| crystal | space group | system | theory | distance from the Li atom to its nearest neighbour, Te (charge 0) [Å] | displacement of the Li atom from the lattice site (charge 0) [Å] |
|---|---|---|---|---|---|
| ordered Mg0.75Cd0.25Te | P-43m | Li substitutional on Cd (LiCd), ordered alloy | r²SCAN+rVV10 | 2.68 | 0.25 |